rubidium magnesium iodide Rb₂MgI₄ (I4/mmm) / r2SCAN (remark: doubtful: two programs disagree under PBEsol) / hole mass (harmonic mean over directions) 1.459 m_e
Al₂SiTe (I-42d) / TASK / hole mass (harmonic mean over directions) 0.301 m_e
SbSeO (C2), sheet, 4 layers / PBEsol / hole mass (harmonic mean over directions) 2.035 m_e
gallium sulfide GaS₂ (P-1) / PBEsol+D3 (remark: doubtful) / hole mass (harmonic mean over directions) 2.645 m_e
ZrSHCl (R3m) / rev-vdW-DF2 / hole mass (harmonic mean over directions) 0.873 m_e
aluminum hafnium niobium oxide AlHfNbO₆ (P4₂nm) / r²SCAN+rVV10 / hole mass (harmonic mean over directions) 1.903 m_e
Ga₄Al₂AsSb₅ (C2) / LDA (remark: doubtful: the gap is so narrow that the bands may be inverted) / hole mass (harmonic mean over directions) 0.054 m_e
Sr4SbBr5 (C2/m) / r2SCAN / hole mass (harmonic mean over directions) 0.635 m_e
intermetallic LiBaBi (P6₃/mmc) / r2SCAN / hole mass (harmonic mean over directions) 0.202 m_e
Si₂Sb₂TeS₅ (P1) / PBEsol+D3(BJ) / hole mass (harmonic mean over directions) 0.789 m_e
lutetium niobium vanadium oxide Lu₂NbVO₈ (C2) / MS-PBEl (remark: doubtful) / hole mass (harmonic mean over directions) 2.108 m_e
NaFeO₆I (P312) / r2SCAN / hole mass (harmonic mean over directions) 2.541 m_e / largest spin moment on one atom 1.732 μB